Calculated properties

[HISS] Sc₃GeTe₂(001) slab (Fddd, orthorhombic), slab thickness = 12.0 Å (remark: doubtful: it includes the strain energy of another functional's geometry): surface energy = 1.5 J/m²